| Compound | Space group | Functional | Result |
|---|---|---|---|
| Ru₃Hf₂Y | #123 | r²SCAN | bulk resistivity times mean free path along the axis where the product is largest 15.5 ×10⁻¹⁶ Ω m² |
| Al₆Cu₆Mg | #71 | r²SCAN | bulk resistivity times mean free path along the axis where the product is largest 14.8 ×10⁻¹⁶ Ω m² |
| GaNiLaN | #129 | r²SCAN | bulk resistivity times mean free path along the axis where the product is largest 24.0 ×10⁻¹⁶ Ω m² |
| Sc₂BaSb₂ | #139 | r2SCAN+rVV10 | bulk resistivity times mean free path along the axis where the product is largest 33.9 ×10⁻¹⁶ Ω m²; transport spin polarisation 69 % |
| NiFeMn₂ | #119 | r²SCAN | bulk resistivity times mean free path along the axis where the product is largest 12.7 ×10⁻¹⁶ Ω m²; transport spin polarisation 1 % |
| Ni₃Te₂ | #72 | r²SCAN | bulk resistivity times mean free path along the axis where the product is largest 17.1 ×10⁻¹⁶ Ω m² |
| AuRh₂Sc₄ | #166 | r²SCAN | bulk resistivity times mean free path along the axis where the product is largest 19.8 ×10⁻¹⁶ Ω m² |
| InMg₂BaGe | #107 | r²SCAN | bulk resistivity times mean free path along the axis where the product is largest 60.3 ×10⁻¹⁶ Ω m² |
| GaCu₆Ge | #187 | r²SCAN | bulk resistivity times mean free path along the axis where the product is largest 9.29 ×10⁻¹⁶ Ω m² |
| AmMnSe₃ | #63 | r²SCAN | bulk resistivity times mean free path along the axis where the product is largest 37.3 ×10⁻¹⁶ Ω m²; transport spin polarisation 100 % |
| PdRuLa₄ | #15 | r²SCAN | bulk resistivity times mean free path along the axis where the product is largest 28.5 ×10⁻¹⁶ Ω m² |
| Au₂Ca₈N₃ | #12 | r²SCAN | bulk resistivity times mean free path along the axis where the product is largest 169 ×10⁻¹⁶ Ω m² |
| YCI | C2/m | r2SCAN+rVV10 | bulk resistivity times mean free path along the axis where the product is largest 342 ×10⁻¹⁶ Ω m² |
| HfZr | Pmma | r²SCAN | bulk resistivity times mean free path along the axis where the product is largest 16.9 ×10⁻¹⁶ Ω m² |
| In₅Pd₂Mg₅ | #12 | r²SCAN | bulk resistivity times mean free path along the axis where the product is largest 20.9 ×10⁻¹⁶ Ω m² |
| Al₁₅Mg₂La₂ | #166 | r²SCAN | bulk resistivity times mean free path along the axis where the product is largest 16.7 ×10⁻¹⁶ Ω m² |
| Na3Hg2 | P42/mnm | r²SCAN | bulk resistivity times mean free path along the axis where the product is largest 35.2 ×10⁻¹⁶ Ω m² |
| BaPt2ZnIn | I-4m2 | r²SCAN | bulk resistivity times mean free path along the axis where the product is largest 16.8 ×10⁻¹⁶ Ω m² |
| Ag5InSn | P4/mmm | r²SCAN | bulk resistivity times mean free path along the axis where the product is largest 10.5 ×10⁻¹⁶ Ω m² |
| Al₂Nb₃TiC₂ | #156 | r²SCAN | bulk resistivity times mean free path along the axis where the product is largest 47.7 ×10⁻¹⁶ Ω m² |
| Cu₂RuZr₃ | #164 | r²SCAN | bulk resistivity times mean free path along the axis where the product is largest 13.9 ×10⁻¹⁶ Ω m² |
| LaRh3BP | Cmcm | r²SCAN | bulk resistivity times mean free path along the axis where the product is largest 40.0 ×10⁻¹⁶ Ω m² |
| Au5InGa | P4/mmm | r²SCAN | bulk resistivity times mean free path along the axis where the product is largest 10.3 ×10⁻¹⁶ Ω m² |
| RhSc₂ | #140 | r²SCAN | bulk resistivity times mean free path along the axis where the product is largest 19.4 ×10⁻¹⁶ Ω m²; transport spin polarisation -14 % |
| PaYNa₂Te₄ | #10 | r2SCAN+rVV10 | bulk resistivity times mean free path along the axis where the product is largest 736 ×10⁻¹⁶ Ω m² |
| VGe₂ | #180 | r²SCAN | bulk resistivity times mean free path along the axis where the product is largest 27.3 ×10⁻¹⁶ Ω m²; transport spin polarisation -46 % |
| SnYLa₂O | #123 | r²SCAN | bulk resistivity times mean free path along the axis where the product is largest 16.3 ×10⁻¹⁶ Ω m² |
| Sn₃Pd₅Mn | #193 | r²SCAN | bulk resistivity times mean free path along the axis where the product is largest 23.2 ×10⁻¹⁶ Ω m²; transport spin polarisation 27 % |
| SnAsTe₃ | #160 | r2SCAN+rVV10 | bulk resistivity times mean free path along the axis where the product is largest 26.8 ×10⁻¹⁶ Ω m² |
| Sc3MoC4 | Immm | r²SCAN | bulk resistivity times mean free path along the axis where the product is largest 44.9 ×10⁻¹⁶ Ω m² |
| Ir₆WTa | #123 | r²SCAN | bulk resistivity times mean free path along the axis where the product is largest 11.7 ×10⁻¹⁶ Ω m² |
| Ga₂Rh₅Fe | #139 | r²SCAN | bulk resistivity times mean free path along the axis where the product is largest 13.9 ×10⁻¹⁶ Ω m²; transport spin polarisation -2 % |